We ran r2SCAN on Nb₂MoRu (space group P4/mmm) and found that its Bader volume averaged over Nb sites is 14.0 Å3, its Bader volume averaged over Mo sites is 17.5 Å3 and its Bader volume averaged over Ru sites is 19.3 Å3.